DFT results

Formula  Symmetry  Theory  Remark  a [Å]  Lattice parameter c [Å]  Crystallographic density Dx [g/cm3]  Mean NN distance [Å]  Shortest Ga–neighbor distance in the first coordination shell [Å]  Longest Ga–X distance (X = first-shell neighbor) [Å]
iron gallium telluride (FeGa2Te4)  P-42m  DFT-r2SCAN  not the ground state  5.917  6.144  5.447  2.636  2.648  2.648